DFT results

According to PBEsol on HSE06 geometries, an O vacancy (charge 0; 1.1 Å into the amorphous HfO2 from the interface; nearest its centre are Hf at 1.9 Å, Hf at 2.1 Å and Hf at 2.2 Å) in a stack of amorphous HfO2/amorphous InGa3Zn2O8 heterostructure (remark: atoms' shifts narrowly missed their lab check; one small model of the interface) has a defect-induced initial-state Zn 2p core-level shift for one atom 3.8 Å from the defect center of 0.13 eV and a defect-induced initial-state Ga 2p core-level shift for one atom 3.8 Å from the defect center of 0.13 eV.